Relaxed structures from a DFT study of As on Si's site next to vanadium (V, which isn't a vacancy) on Si's site in SiC (P63mc)

They can include metastable forms and reference structures, such as a clean host or a free molecule. Learned potentials proposed many of the starting structures, and made any amorphous part.

A periodic cell (AsC200Si198V, charge +1, net moment 1 μB), relaxed in DD-r2SCAN (15.1% exact exchange):
400
Lattice="15.3472 0 0 -7.6736 13.291 0 0 0 20.0951" pbc="T T T"
Si -1.536 2.658 0.001
C 6.138 0 1.883
C 9.208 -0.001 1.883
C 1.54 2.659 1.876
C 4.605 2.658 1.882
C 7.671 2.658 1.881
C 10.734 2.661 1.872
C 13.811 2.656 1.908
C 0.002 5.32 1.88
C 3.07 5.316 1.882
C 6.138 5.316 1.883
C 9.206 5.316 1.882
C 12.272 5.32 1.88
C -1.536 7.975 1.885
C 1.535 7.975 1.882
C 4.604 7.973 1.882
C 7.672 7.973 1.882
C 10.74 7.975 1.882
C -3.07 10.632 1.883
C 0 10.632 1.883
C 3.069 10.629 1.881
C 6.138 10.629 1.881
C 9.208 10.629 1.881
C -4.605 13.289 1.883
C 4.602 13.28 1.872
C 7.674 13.281 1.875
Si 0.018 1.755 2.491
Si 3.075 1.77 2.504
Si 6.139 1.771 2.509
Si 9.203 1.771 2.508
Si 12.252 1.755 2.49
Si 1.537 4.43 2.5
Si 4.605 4.43 2.508
Si 7.672 4.43 2.509
Si 10.739 4.43 2.507
Si -1.539 4.45 2.495
Si -3.074 7.094 2.51
Si 0.001 7.095 2.506
Si 3.07 7.089 2.509
Si 6.138 7.088 2.51
Si 9.206 7.089 2.51
Si -4.605 9.746 2.51
Si -1.535 9.749 2.51
Si 1.534 9.747 2.509
Si 4.603 9.744 2.509
Si 7.673 9.744 2.51
Si -6.137 12.398 2.509
Si -3.068 12.404 2.51
Si -0.001 12.405 2.51
Si 3.066 12.399 2.508
Si 6.137 12.4 2.506
C 0.075 1.709 4.368
C 12.2 1.716 4.358
C 3.084 1.769 4.401
C 6.139 1.771 4.401
C 9.196 1.772 4.4
C 1.535 4.43 4.399
C 4.604 4.43 4.402
C 7.671 4.43 4.401
C 10.739 4.431 4.401
C -1.545 4.537 4.384
C -3.08 7.107 4.403
C 0.007 7.108 4.402
C 3.069 7.088 4.402
C 6.138 7.087 4.402
C 9.206 7.089 4.402
C -4.604 9.747 4.401
C 1.534 9.747 4.401
C 4.603 9.743 4.401
C 7.673 9.743 4.402
C -1.535 9.75 4.402
C -6.13 12.386 4.401
C -3.068 12.404 4.401
C -0.001 12.405 4.401
C 3.061 12.389 4.4
C 6.138 12.397 4.4
V -1.532 2.674 4.908
Si 6.14 -0.001 5.021
Si 1.553 2.653 4.992
Si 4.613 2.659 5.02
Si 7.669 2.659 5.022
Si 10.728 2.657 5.02
Si 0.014 5.343 4.997
Si 3.076 5.319 5.019
Si 6.139 5.318 5.022
Si 9.202 5.318 5.022
Si 12.252 5.344 5.026
Si -1.539 7.983 5.02
Si 1.542 7.984 5.022
Si 4.606 7.973 5.022
Si 7.672 7.973 5.023
Si 10.735 7.983 5.024
Si -3.07 10.633 5.021
Si 0 10.635 5.022
Si 3.068 10.626 5.022
Si 6.138 10.625 5.021
Si 9.21 10.623 5.023
Si -4.601 13.284 5.019
Si 1.533 13.289 5.02
Si 4.593 13.269 5.02
Si 7.683 13.26 5.023
C 3.073 -0.001 6.905
C 6.14 0 6.907
C 9.209 0.001 6.906
C 12.275 -0.001 6.905
C 1.568 2.642 6.894
C 4.609 2.657 6.907
C 7.673 2.658 6.907
C 10.741 2.657 6.905
C 13.79 2.659 6.923
C -3.075 5.325 6.912
C 3.071 5.317 6.908
C 6.139 5.316 6.907
C 9.207 5.317 6.908
C 0.004 5.356 6.897
C -4.607 7.978 6.909
C -1.534 7.98 6.906
C 1.536 7.981 6.908
C 4.604 7.975 6.908
C 7.673 7.975 6.908
C -6.139 10.632 6.909
C -3.069 10.634 6.907
C 0 10.635 6.907
C 3.07 10.633 6.907
C 6.138 10.632 6.907
C -7.672 13.287 6.909
Si 1.541 0.857 7.543
Si 4.609 0.884 7.538
Si 7.674 0.886 7.536
Si 10.74 0.885 7.537
Si 13.807 0.863 7.534
As 0.006 3.549 7.542
Si 6.145 3.546 7.538
Si 9.204 3.546 7.537
Si 3.101 3.554 7.545
Si 12.25 3.558 7.542
Si -1.557 6.225 7.545
Si 1.56 6.226 7.547
Si 4.611 6.207 7.539
Si 7.673 6.204 7.538
Si 10.733 6.21 7.542
Si -3.074 8.866 7.538
Si 0.001 8.868 7.539
Si 3.074 8.866 7.539
Si 6.14 8.86 7.538
Si 9.206 8.861 7.539
Si -4.603 11.515 7.537
Si -1.534 11.52 7.537
Si 1.535 11.52 7.536
Si 4.603 11.515 7.538
Si 7.673 11.51 7.54
C 1.535 0.887 9.427
C 4.605 0.887 9.427
C 7.674 0.887 9.426
C 10.743 0.888 9.425
C 13.814 0.886 9.424
C 3.072 3.546 9.428
C 6.14 3.545 9.427
C 9.208 3.546 9.426
C 12.274 3.55 9.43
C -1.535 6.204 9.428
C 1.538 6.206 9.429
C 4.605 6.204 9.427
C 7.673 6.203 9.427
C 10.741 6.205 9.429
C -3.07 8.862 9.427
C 0 8.862 9.427
C 3.071 8.863 9.427
C 6.139 8.861 9.427
C 9.207 8.862 9.428
C -4.604 11.519 9.426
C -1.535 11.52 9.426
C 1.535 11.52 9.426
C 4.605 11.52 9.426
C 7.674 11.519 9.428
C 0.008 3.551 9.471
Si 6.141 0 10.049
Si 9.208 0 10.049
Si 7.674 2.658 10.05
Si -3.068 10.635 10.05
Si 0 10.636 10.049
Si 3.069 10.635 10.05
Si 4.6 13.289 10.05
Si 1.561 2.647 10.068
Si 13.79 2.648 10.062
Si 4.612 2.656 10.052
Si 10.737 2.658 10.052
Si 0.002 5.347 10.069
Si 3.075 5.32 10.056
Si 6.141 5.318 10.05
Si 9.206 5.318 10.051
Si 12.272 5.322 10.056
Si -4.606 7.978 10.051
Si -1.536 7.983 10.052
Si 1.537 7.984 10.053
Si 4.606 7.977 10.051
Si 7.673 7.975 10.05
Si -6.138 10.632 10.051
Si 6.138 10.632 10.05
Si -4.599 13.288 10.051
Si 7.673 13.287 10.053
C 0 0.001 11.932
C 3.07 0.001 11.932
C 6.139 0.001 11.931
C 9.209 0.001 11.931
C 12.278 0.001 11.931
C -1.534 2.66 11.934
C 1.536 2.659 11.937
C 4.605 2.659 11.933
C 7.674 2.659 11.932
C 10.743 2.659 11.933
C -3.07 5.319 11.934
C 0.001 5.319 11.938
C 3.07 5.317 11.934
C 6.139 5.317 11.932
C 9.208 5.317 11.932
C -4.604 7.976 11.933
C -1.535 7.976 11.933
C 1.535 7.976 11.933
C 4.604 7.975 11.932
C 7.673 7.975 11.932
C -6.139 10.634 11.932
C -3.069 10.634 11.932
C 0 10.634 11.932
C 3.07 10.634 11.932
C 6.139 10.634 11.932
Si 0 1.77 12.565
Si 3.074 1.77 12.566
Si 6.141 1.772 12.562
Si 9.207 1.772 12.562
Si 12.275 1.771 12.564
Si -1.538 4.433 12.566
Si 1.538 4.433 12.567
Si 4.607 4.431 12.563
Si 7.674 4.431 12.562
Si 10.741 4.432 12.563
Si -3.071 7.092 12.564
Si 0 7.095 12.567
Si 3.071 7.091 12.563
Si 6.139 7.089 12.562
Si 9.208 7.09 12.562
Si -4.604 9.748 12.562
Si -1.535 9.75 12.562
Si 1.535 9.75 12.562
Si 4.604 9.748 12.562
Si 7.674 9.747 12.562
Si -6.138 12.404 12.563
Si -3.068 12.405 12.562
Si 0 12.406 12.561
Si 3.069 12.406 12.562
Si 6.138 12.404 12.562
C 6.139 1.772 14.45
C 4.604 9.747 14.45
C 7.674 9.747 14.45
C 0 12.405 14.45
C 3.07 12.406 14.45
C 6.139 12.405 14.45
C 0 1.773 14.451
C 3.07 1.772 14.452
C 9.208 1.773 14.45
C 12.278 1.773 14.451
C -1.535 4.431 14.451
C 1.535 4.431 14.452
C 4.604 4.431 14.451
C 7.673 4.431 14.45
C 10.743 4.431 14.451
C -3.069 7.089 14.451
C 0 7.09 14.452
C 3.069 7.089 14.451
C 6.139 7.089 14.45
C 9.208 7.089 14.45
C -4.604 9.747 14.45
C -1.535 9.747 14.451
C 1.534 9.747 14.45
C -6.139 12.406 14.45
C -3.069 12.405 14.45
Si 0 -0.001 15.072
Si 3.07 -0.001 15.072
Si 6.139 0 15.072
Si 9.208 0 15.071
Si 12.278 0 15.072
Si -1.535 2.658 15.073
Si 1.535 2.658 15.073
Si 4.605 2.659 15.072
Si 7.673 2.659 15.071
Si 10.742 2.659 15.072
Si -3.071 5.317 15.073
Si 0 5.317 15.074
Si 3.071 5.318 15.072
Si 6.139 5.317 15.072
Si 9.208 5.317 15.071
Si -4.605 7.976 15.072
Si -1.536 7.976 15.073
Si 1.535 7.976 15.073
Si 4.605 7.975 15.072
Si 7.673 7.975 15.071
Si -6.139 10.633 15.071
Si -3.07 10.633 15.072
Si 0 10.634 15.072
Si 3.069 10.633 15.071
Si 6.139 10.632 15.071
C -0.001 0 16.955
C 3.069 0 16.955
C 6.139 0 16.955
C 9.208 0 16.954
C 12.278 0 16.955
C -1.535 2.658 16.956
C 1.534 2.658 16.956
C 4.604 2.658 16.955
C 7.673 2.658 16.954
C 10.743 2.659 16.955
C -3.07 5.316 16.956
C 0 5.316 16.956
C 3.069 5.317 16.955
C 6.139 5.316 16.955
C 9.208 5.317 16.954
C -4.604 7.975 16.955
C -1.535 7.975 16.956
C 1.534 7.975 16.955
C 4.604 7.974 16.954
C 7.673 7.975 16.954
C -6.139 10.633 16.954
C -3.07 10.633 16.955
C 0 10.633 16.955
C 3.069 10.633 16.954
C 6.139 10.632 16.953
Si 1.535 0.885 17.582
Si 4.604 0.886 17.583
Si 7.673 0.886 17.582
Si 10.742 0.885 17.581
Si 13.812 0.886 17.583
Si -0.001 3.544 17.583
Si 3.07 3.545 17.581
Si 6.139 3.544 17.582
Si 9.207 3.545 17.581
Si 12.278 3.544 17.583
Si -1.536 6.203 17.583
Si 1.535 6.203 17.582
Si 4.604 6.203 17.582
Si 7.673 6.203 17.582
Si 10.742 6.203 17.582
Si -3.07 8.861 17.583
Si 0 8.861 17.583
Si 3.07 8.861 17.582
Si 6.139 8.86 17.582
Si 9.208 8.86 17.582
Si -4.604 11.518 17.583
Si -1.535 11.519 17.583
Si 1.534 11.519 17.582
Si 4.604 11.517 17.58
Si 7.673 11.517 17.581
C 1.535 0.885 19.472
C 4.604 0.886 19.473
C 7.673 0.886 19.473
C 10.742 0.885 19.471
C 13.812 0.886 19.476
C -0.001 3.544 19.476
C 3.07 3.545 19.471
C 6.138 3.544 19.472
C 9.205 3.545 19.469
C 12.278 3.544 19.476
C -1.536 6.203 19.473
C 1.535 6.203 19.472
C 4.604 6.202 19.473
C 7.672 6.202 19.473
C 10.741 6.203 19.472
C -3.07 8.86 19.474
C -0.001 8.86 19.474
C 3.069 8.86 19.472
C 6.138 8.859 19.472
C 9.207 8.86 19.472
C -4.605 11.518 19.473
C -1.535 11.519 19.474
C 1.534 11.518 19.473
C 4.604 11.515 19.469
C 7.673 11.516 19.47
Si 6.139 -0.001 20.093
Si 9.207 -0.001 20.092
Si 1.538 2.658 20.086
Si 4.605 2.658 20.091
Si 7.672 2.658 20.091
Si 10.738 2.659 20.086
Si 0.001 5.318 20.088
Si 3.07 5.317 20.09
Si 6.138 5.316 20.092
Si 9.206 5.316 20.091
Si 12.275 5.318 20.089
Si -1.536 7.976 20.093
Si 1.535 7.975 20.091
Si 4.604 7.974 20.092
Si 7.673 7.974 20.092
Si 10.741 7.975 20.092
Si -3.07 10.633 20.093
Si 0 10.633 20.093
Si 3.069 10.631 20.091
Si 6.138 10.63 20.091
Si 9.208 10.631 20.091
Si -4.604 13.29 20.092
Si 4.602 13.285 20.086
Si 7.674 13.286 20.087

A periodic cell (AsC200Si198V, net moment 2 μB), relaxed in DD-r2SCAN (15.1% exact exchange):
400
Lattice="15.3472 0 0 -7.6736 13.291 0 0 0 20.0951" pbc="T T T"
Si 3.068 0 -0.001
Si 6.139 0.001 0
Si 9.209 0.001 0
Si -1.536 2.658 0.018
Si -1.535 7.974 -0.001
Si 7.673 7.975 -0.002
Si -3.07 10.633 0
Si 0 10.633 0
C 3.069 -0.001 1.884
C 6.139 0 1.883
C 9.208 0 1.884
C 1.545 2.662 1.869
C 4.607 2.66 1.88
C 7.67 2.66 1.88
C 10.731 2.663 1.868
C 13.811 2.658 1.918
C 0.008 5.324 1.869
C 3.071 5.318 1.881
C 6.138 5.317 1.882
C 9.206 5.318 1.881
C 12.268 5.324 1.869
C -1.536 7.975 1.884
C 1.537 7.977 1.88
C 4.604 7.974 1.882
C 7.673 7.974 1.882
C 10.74 7.976 1.88
C -3.07 10.633 1.883
C 0 10.633 1.883
C 3.069 10.63 1.88
C 6.138 10.631 1.881
C 9.208 10.63 1.88
C 4.602 13.279 1.868
C 7.675 13.279 1.869
Si 0.026 1.754 2.507
Si 3.075 1.773 2.508
Si 6.139 1.773 2.51
Si 9.204 1.775 2.512
Si 12.246 1.754 2.509
Si 1.534 4.43 2.501
Si 4.605 4.431 2.509
Si 7.673 4.431 2.51
Si 10.743 4.43 2.507
Si -1.537 4.462 2.507
Si -3.075 7.091 2.511
Si 0.003 7.093 2.508
Si 3.07 7.09 2.509
Si 6.139 7.089 2.51
Si 9.207 7.089 2.51
Si -4.606 9.746 2.511
Si -1.535 9.747 2.511
Si 1.536 9.747 2.51
Si 4.604 9.747 2.51
Si 7.673 9.746 2.51
Si -6.14 12.4 2.511
Si -3.069 12.405 2.511
Si 0 12.405 2.512
Si 3.069 12.4 2.512
Si 6.138 12.406 2.507
C 0.131 1.694 4.348
C 12.139 1.692 4.347
C -1.537 4.584 4.348
C 3.101 1.772 4.402
C 6.139 1.772 4.401
C 9.178 1.773 4.402
C 1.536 4.431 4.398
C 4.606 4.432 4.402
C 7.671 4.432 4.402
C 10.741 4.431 4.4
C -3.086 7.113 4.402
C 0.016 7.116 4.402
C 3.072 7.09 4.402
C 6.139 7.089 4.402
C 9.205 7.09 4.402
C -4.604 9.747 4.401
C 1.534 9.747 4.401
C 4.604 9.744 4.402
C 7.673 9.744 4.402
C -1.535 9.75 4.402
C -6.126 12.379 4.402
C -3.067 12.404 4.402
C -0.003 12.404 4.402
C 3.055 12.379 4.402
C 6.138 12.404 4.4
V 13.805 2.655 4.907
Si 6.139 0 5.02
Si 9.206 -0.001 5.018
Si 1.554 2.643 4.985
Si 10.723 2.647 5.013
Si 4.616 2.66 5.02
Si 7.665 2.659 5.022
Si -3.072 5.338 5.013
Si -0.003 5.341 4.984
Si 3.071 5.318 5.016
Si 6.14 5.319 5.021
Si 9.209 5.316 5.019
Si -1.538 7.98 5.016
Si 1.542 7.985 5.02
Si 4.606 7.975 5.021
Si 7.673 7.974 5.021
Si 10.737 7.983 5.022
Si -3.07 10.633 5.02
Si 0 10.634 5.02
Si 3.065 10.625 5.022
Si 6.139 10.634 5.019
Si 9.212 10.624 5.022
Si -7.656 13.279 5.013
Si -4.602 13.286 5.016
Si 4.584 13.28 5.013
C 3.072 -0.001 6.905
C 6.139 0 6.907
C 9.208 0 6.906
C 1.565 2.642 6.895
C 4.608 2.658 6.908
C 7.671 2.659 6.909
C 10.739 2.657 6.907
C -3.073 5.32 6.909
C 3.07 5.317 6.908
C 6.139 5.317 6.908
C 9.207 5.317 6.907
C 0.001 5.352 6.895
C -1.534 7.978 6.905
C 1.536 7.979 6.908
C 4.604 7.975 6.908
C 7.673 7.975 6.908
C 10.74 7.977 6.909
C -3.069 10.633 6.906
C 0 10.633 6.907
C 3.069 10.631 6.909
C 6.138 10.632 6.907
C 9.208 10.63 6.909
C -7.672 13.287 6.909
C 4.601 13.288 6.907
C 13.782 2.641 6.979
Si 1.537 0.86 7.54
Si 4.607 0.885 7.536
Si 7.675 0.887 7.534
Si 10.743 0.887 7.534
Si 13.808 0.869 7.545
As -0.011 3.538 7.539
Si 6.143 3.546 7.538
Si 9.207 3.544 7.535
Si 12.261 3.549 7.545
Si 3.094 3.552 7.542
Si -1.557 6.218 7.54
Si 1.553 6.22 7.542
Si 4.609 6.206 7.536
Si 7.674 6.203 7.535
Si 10.739 6.205 7.536
Si -3.073 8.863 7.534
Si 0 8.865 7.536
Si 3.073 8.864 7.538
Si 6.139 8.862 7.535
Si 9.207 8.86 7.538
Si -4.604 11.515 7.534
Si -1.534 11.52 7.534
Si 1.535 11.52 7.534
Si 4.603 11.518 7.535
Si 7.673 11.515 7.536
C 1.534 0.886 9.429
C 4.604 0.886 9.427
C 7.674 0.886 9.426
C 10.744 0.887 9.428
C 13.813 0.874 9.44
C 3.072 3.546 9.429
C 6.139 3.545 9.428
C 9.206 3.545 9.428
C 12.267 3.551 9.44
C -1.536 6.202 9.429
C 1.537 6.205 9.429
C 4.604 6.203 9.427
C 7.673 6.203 9.427
C 10.741 6.204 9.428
C -3.07 8.861 9.426
C 0 8.861 9.427
C 3.07 8.861 9.428
C 6.139 8.86 9.427
C 9.208 8.861 9.428
C -4.604 11.519 9.426
C -1.535 11.519 9.426
C 1.535 11.519 9.426
C 4.603 11.517 9.428
C 7.674 11.517 9.428
C 0.01 3.55 9.477
Si 6.141 0 10.047
Si 9.209 0 10.047
Si 7.674 2.658 10.048
Si 6.14 5.317 10.049
Si 9.207 5.317 10.048
Si -4.606 7.976 10.048
Si -1.536 7.98 10.05
Si 4.605 7.976 10.049
Si 7.673 7.975 10.048
Si -6.139 10.632 10.049
Si -3.069 10.633 10.047
Si 0 10.635 10.047
Si 3.069 10.634 10.048
Si 6.138 10.632 10.048
Si -4.601 13.288 10.05
Si 1.557 2.647 10.067
Si 13.789 2.645 10.058
Si 4.61 2.656 10.05
Si 10.736 2.658 10.053
Si 0.002 5.342 10.067
Si 3.074 5.319 10.053
Si 12.271 5.319 10.056
Si 1.536 7.981 10.05
Si 4.601 13.286 10.053
Si 7.672 13.285 10.056
C 0.002 -0.001 11.937
C 3.07 0 11.933
C 6.139 0 11.931
C 9.208 0 11.932
C 12.276 -0.001 11.936
C -1.535 2.659 11.936
C 1.536 2.658 11.939
C 4.604 2.658 11.933
C 7.673 2.658 11.932
C 10.741 2.658 11.936
C -3.07 5.319 11.937
C 0 5.319 11.939
C 3.07 5.317 11.933
C 6.139 5.317 11.932
C 9.208 5.317 11.932
C -4.604 7.975 11.932
C -1.535 7.975 11.933
C 1.534 7.975 11.933
C 4.604 7.975 11.932
C 7.673 7.975 11.931
C -6.139 10.633 11.932
C -3.07 10.633 11.931
C 0 10.633 11.931
C 3.069 10.633 11.932
C 6.139 10.633 11.932
Si -0.001 1.769 12.566
Si 3.073 1.77 12.566
Si 6.14 1.771 12.561
Si 9.207 1.771 12.563
Si 12.274 1.77 12.565
Si -1.538 4.432 12.566
Si 1.537 4.432 12.566
Si 4.606 4.43 12.562
Si 7.674 4.43 12.561
Si 10.741 4.431 12.563
Si -3.071 7.091 12.564
Si -0.001 7.094 12.566
Si 3.07 7.091 12.562
Si 6.139 7.089 12.561
Si 9.208 7.089 12.561
Si -4.604 9.747 12.561
Si -1.535 9.748 12.561
Si 1.534 9.749 12.561
Si 4.604 9.747 12.561
Si 7.674 9.747 12.561
Si -6.138 12.403 12.564
Si -3.068 12.404 12.561
Si 0 12.405 12.561
Si 3.068 12.405 12.563
Si 6.138 12.404 12.563
C 6.139 1.772 14.45
C 4.604 4.43 14.45
C 7.673 4.43 14.449
C 3.069 7.089 14.45
C 6.139 7.089 14.449
C 9.208 7.089 14.449
C -4.604 9.747 14.45
C 1.534 9.747 14.45
C 4.603 9.747 14.449
C 7.674 9.747 14.449
C -0.001 12.405 14.45
C 0 1.772 14.452
C 3.07 1.772 14.452
C 9.208 1.772 14.451
C 12.277 1.772 14.452
C -1.535 4.43 14.452
C 1.535 4.431 14.452
C 10.742 4.431 14.451
C -3.07 7.089 14.452
C 0 7.089 14.452
C -1.535 9.747 14.45
C -6.138 12.405 14.452
C -3.069 12.405 14.45
C 3.069 12.405 14.451
C 6.139 12.405 14.451
Si 0 -0.001 15.074
Si 3.07 -0.001 15.073
Si 6.139 0 15.072
Si 9.207 0 15.073
Si 12.277 0 15.073
Si -1.535 2.658 15.074
Si 1.534 2.658 15.074
Si 4.605 2.658 15.072
Si 7.673 2.658 15.072
Si 10.742 2.659 15.073
Si -3.071 5.317 15.074
Si -0.001 5.317 15.074
Si 3.07 5.317 15.072
Si 6.139 5.317 15.071
Si 9.207 5.317 15.071
Si -4.605 7.976 15.072
Si -1.536 7.976 15.073
Si 1.535 7.976 15.072
Si 4.604 7.975 15.071
Si 7.673 7.975 15.071
Si -6.139 10.632 15.072
Si -3.07 10.633 15.072
Si 0 10.633 15.072
Si 3.069 10.633 15.072
Si 6.139 10.632 15.071
C -0.001 0 16.956
C 3.07 0 16.955
C 6.139 0 16.955
C 9.207 0 16.955
C 12.278 0 16.956
C -1.535 2.658 16.956
C 1.534 2.659 16.956
C 4.604 2.658 16.954
C 7.673 2.658 16.953
C 10.743 2.659 16.956
C -3.07 5.316 16.956
C 0 5.316 16.956
C 3.07 5.317 16.953
C 6.139 5.317 16.953
C 9.207 5.317 16.952
C -4.605 7.975 16.954
C -1.535 7.976 16.955
C 1.534 7.975 16.954
C 4.604 7.975 16.953
C 7.673 7.975 16.953
C -6.139 10.633 16.954
C -3.07 10.633 16.955
C 0 10.633 16.955
C 3.069 10.633 16.953
C 6.139 10.632 16.952
Si 1.535 0.885 17.584
Si 4.604 0.886 17.584
Si 7.673 0.886 17.584
Si 10.742 0.886 17.584
Si 13.812 0.888 17.587
Si -0.002 3.543 17.587
Si 3.07 3.545 17.582
Si 6.139 3.545 17.583
Si 9.207 3.545 17.582
Si 12.278 3.544 17.587
Si -1.535 6.203 17.584
Si 1.536 6.203 17.582
Si 4.604 6.203 17.583
Si 7.673 6.203 17.583
Si 10.741 6.203 17.582
Si -3.07 8.861 17.584
Si 0 8.861 17.584
Si 3.07 8.861 17.583
Si 6.139 8.861 17.583
Si 9.208 8.861 17.583
Si -4.605 11.519 17.584
Si -1.535 11.519 17.584
Si 1.534 11.519 17.584
Si 4.604 11.518 17.582
Si 7.673 11.517 17.582
C 1.535 0.886 19.471
C 4.604 0.886 19.473
C 7.673 0.886 19.473
C 10.742 0.886 19.471
C 13.812 0.887 19.476
C -0.002 3.544 19.477
C 3.072 3.546 19.468
C 6.139 3.545 19.471
C 9.205 3.546 19.468
C 12.278 3.544 19.476
C -1.535 6.204 19.471
C 1.537 6.204 19.468
C 4.605 6.203 19.471
C 7.672 6.203 19.471
C 10.739 6.204 19.468
C -3.07 8.861 19.473
C 0 8.861 19.473
C 3.07 8.86 19.471
C 6.139 8.86 19.471
C 9.207 8.86 19.471
C -4.605 11.519 19.473
C -1.535 11.519 19.474
C 1.534 11.519 19.473
C 4.604 11.515 19.468
C 7.673 11.515 19.468
Si 1.538 2.66 20.089
Si 4.605 2.66 20.092
Si 7.673 2.66 20.093
Si 10.738 2.66 20.09
Si 0.003 5.319 20.089
Si 3.07 5.317 20.091
Si 6.139 5.317 20.093
Si 9.207 5.317 20.093
Si 12.273 5.319 20.09
Si 1.536 7.975 20.092
Si 4.604 7.975 20.093
Si 10.741 7.975 20.093
Si 3.07 10.632 20.093
Si 6.138 10.632 20.093
Si 9.207 10.632 20.093
Si 4.603 13.286 20.09
Si 7.673 13.286 20.09
